Computed values

Q: What does MACE-MPA-0 (machine-learned potential) give for TaZrPb2O6 (space group Fm-3m, No. 225)?
A: The K0 is 152 GPa.

Q: What does MACE-MPA-0+D3(BJ) (machine-learned potential) give for InAl2As3 (space group C222)?
A: The E_form is -0.33 eV per atom.

Q: What does DFT (LDA) give for a 2D sheet of CrSbS3 (chromium antimony trisulfide) (-1.2% biaxial strain in its plane)?
A: The electronic DOS in a window of about ±0.2 eV centered on the Fermi energy is 0.459 states/eV per atom, the DOS spin polarization near EF is 57.87 % and the largest local magnetic moment (spin contribution) is 2.389 Bohr magnetons.

Task: estimate the DFT (PBEsol) result for Sc3Y2N5 (space group I4/mmm, No. 139).
Answer: atomic volume 12.5 Å3/atom

Q: What does AM05 give for Sn2SiGeO8 (space group Pmmm, No. 47) (-0.5% biaxial strain in the (001) plane)?
A: The hole eff. mass (directional harmonic avg.) is 1.806 m0, the strain energy per atom is 0.953 meV/atom and the mean in-plane stress σ∥ (positive = tensile) is -2.882 GPa.

Task: estimate the B3LYP result for alpha-ferric phosphate (space group P3121, No. 152) (remark: not the ground state).
Answer: calculated electronic band gap 3.90 eV

Task: estimate the DFT (PBEsol) result for AlIn2ScO6 (space group R3, No. 146).
Answer: Debye temperature from elastic constants 539.6 K

Q: What does DFT (PBEsol) give for TlYGe2N4 (space group I-4)?
A: The hole eff. mass (directional harmonic avg.) is 0.958 m0.

Q: What does DFT (r2SCAN) give for InSr2SbO6 (space group P4/mmm, No. 123)?
A: The K0 is 148 GPa.

Task: estimate the optB86b-vdW result for W4As3Te2Cl3 (space group Pm).
Answer: electronic DOS in a window of about ±0.4 eV centered on the Fermi energy 0.478 states/eV per atom

Task: estimate the MACE-MPA-0 (machine-learned potential) result for Ti2BiKSe6 (space group P4/mmm, No. 123).
Answer: lowest zone-center optical phonon frequency (negative if imaginary) -66.99 cm⁻¹

Q: What does DFT (LDA) give for CuSnO2 (space group P4mm, No. 99) (remark: doubtful: it includes the strain energy of another functional's geometry)?
A: The E_form is -1.01 eV per atom.